Simulation summary

An O atom (bonded to 1 In and 2 Ga; 3.59 Å from the defect) at interstitial H (charge -1; as a hydroxyl; nearest metals Ga at 2.3 Å, Zn at 2.6 Å, Ga at 2.7 Å, Ga at 3.0 Å and In at 3.6 Å) in amorphous InGaZnO4 with a low mass density of 5.24 g cm⁻³ was studied in HSE06 on r2SCAN geometries (remark: such values missed their lab check; a learned potential made the glass; metals trap two of the electrons, and in HSE06 such forms are almost never as stable as charge +1), where its nuclear quadrupole coupling constant C_Q of ¹⁷O equals 5.15 MHz.